According to r2SCAN+SOC, TaMo6(100) (space group I4/mmm) (film thickness 4.7 Å) (remark: doubtful: it includes the strain energy of another functional's geometry) has a surface energy of 3.56 J/m².
At the LDA level, Zr2Ti3Si4(010) (space group P21/c) (film thickness 13.5 Å) (remark: doubtful: it includes the strain energy of another functional's geometry) shows a surface energy of 2.78 J/m².
According to TM, SrGaAlS4 (space group P4/nbm) has a hole mass (harmonic mean over directions) of 0.926 m_e.
At the LDA level, Cs4IrS2O2 (space group P-1) (remark: doubtful: the smearing may have much effect on the result) shows a largest spin moment on one atom of 0.541 μB.
According to mBEEF, the neutral point defect V_Bi in Ti6InBi (space group Amm2) (32-atom cell, chemical potentials of the pure elements) (remark: doubtful: it includes the strain energy of another functional's geometry) has a formation energy of 3.79 eV.
According to HSE06, SrScAs(100) (space group I4/mmm) (film thickness 4.4 Å) has a density of states within about 0.2 eV of the Fermi level of 1.168 states/eV per atom.
At the PBEsol level, the (001) surface of AgCu4 (space group P4/nmm) (17.1 Å film) (remark: doubtful) shows a work function of 4.55 eV.
According to r2SCAN, O substituting for S in β-HgS (space group F-43m) (12.5% O) has a lattice constant a of 5.838 Å, a mean distance from the doped site to its 4 nearest neighbours of 2.321 Å and a change in volume per atom of -4.526 %.
At the HISS level, Ca3SO5 (space group Imm2) shows a bulk modulus of 78 GPa.
At the r2SCAN level, La2Ir4CuSi3 (space group P-4m2) shows a lattice constant a of 4.174 Å and a lattice constant c of 10.09 Å.
At the r2SCAN level, Mg6S5Se (space group R3) shows a formation energy of -1.63 eV per atom.
When undoped CuAlS2 (chalcopyrite, I-42d) is measured, the band gap is 3.49 eV (direct). At the HSE06 level, the point defect Te_Cu in chalcopyrite CuAlS2 (1 in every 8 substituted) (remark: doubtful: a hybrid seldom loses a moment, so this one has probably kept a false state from its start) shows a theoretical widest gap near the Fermi level of 1.956 eV, a theoretical gap between filled and empty levels of 0.000 eV, a net spin moment of the cell of 0.000 μB and a largest spin moment on one atom of 0.000 μB.